Fe3Ni2 (110) surface in C2/m, film thickness 11.3 Å
functional: DFT-PBEsol
WF: 4.78 eV

In3Ga3P3SbAs2 in Cm
functional: DFT-PBEsol
average distance from As to its 4 nearest neighbors: 2.557 angstrom
average distance from Sb to its 4 nearest neighbors: 2.691 angstrom

YSc4N5 in I4/m
functional: PET-MAD-S 1.6 (machine-learned potential)
formation enthalpy: -2.14 eV/atom

ThNi, (100) film, about 14 Å thick, with La for the outermost Th
functional: DFT (LDA)
density of states within about 0.2 eV of the Fermi energy: 1.046 states/eV per atom

BaCdAsF in P4/nmm, (100) surface, 8.8 Å film
functional: PBE0@PBE
theoretical minimum direct band gap: 2.185 eV

B3NP2 in Imm2
functional: GLLB-SC
theoretical minimum direct band gap: 1.587 eV

KLiTaNbO6 in F-43m
functional: DFT-PBE
remark: doubtful
reciprocal of the direction-averaged inverse hole effective mass: 1.540 m_e

V3ReS8, ultrathin sheet
functional: DFT-PBE
electron affinity (EA): 5.78 eV

CaCuP in P63/mmc, (11-20) surface, 4.0 Å film
functional: DFT-PBEsol
ionization energy: 3.84 eV

ordered RbCl0.5I0.5 in P4/mmm
functional: revPBE+D3(BJ)
K0: 16 GPa

Rb4PbCl6 in R-3c
functional: DFT-PBE
electron band mass: 2.59 m_e

IrRh (110) surface in Pmmm, film thickness 6.7 Å
functional: DFT-PBE
mean nearest-neighbour distance: 2.666 angstrom
height difference between the highest and lowest nuclei in the film: 4.357 angstrom
smallest interatomic separation: 2.659 angstrom

Sr2HfTiO6 in P4/mmm
functional: DFT-PBEsol
formation enthalpy: -3.34 eV/atom

ordered WS1.5Se0.5 in P-3m1
functional: DFT-PBE
theoretical widest band gap in the vicinity of the Fermi level: 0.709 eV
theoretical E_gap (HOMO-LUMO): 0.709 eV

NbSn3S8 in P-3m1
functional: vdW-DF-C09
formation enthalpy: -0.74 eV/atom

SnGeSi in Ima2
functional: DFT-PBEsol
density of states within about 0.2 eV of the Fermi energy: 0.095 states/eV per atom

W4Se7Te in P3m1, neutral W vacancy (site 2 of 4), 36-atom cell, from the pure elements
functional: MACE-MPA-0+D3(BJ) (machine-learned potential)
formation energy: 3.18 eV

Ta4C3 in R3m, neutral carbon vacancy (site 1 of 3), 28-site supercell
functional: DFT (r2SCAN)
average outward displacement of the defect's nearest neighbors: 0.020 angstrom
maximum change in position of a host atom: 0.051 angstrom

ordered Ge2.5Si0.5N4 in I-4, neutral germanium vacancy (site 1 of 2), 28-site supercell
functional: DFT (r2SCAN)
net spin magnetization integrated over the cell: 4 μB

Zr3S4Se2 in C2/m
functional: PBE0@PBE
theoretical minimum direct band gap: 2.327 eV

ordered Al0.25Ga0.75N in Pm-3m
functional: DFT (LDA)
remark: doubtful: it includes the strain energy of another functional's geometry
ΔE_mix vs. Fm-3m AlN and Fm-3m GaN: 25.95 meV atom⁻¹

ZrTiSn2S8 in C2/m, neutral tin self-interstitial, relative to the pure elements, supercell of 24 atoms
functional: DFT-PBEsol
formation energy: -0.84 eV

InMo in Pm-3m
functional: PET-MAD-S 1.6 (machine-learned potential)
mixing enthalpy (reference states: Mo and In, both in space group Im-3m): 602.8 meV atom⁻¹

Zr3TaSe8 in P2/m, ultrathin sheet, 1-layer-thick film
functional: optB88-vdW
WF: 5.29 eV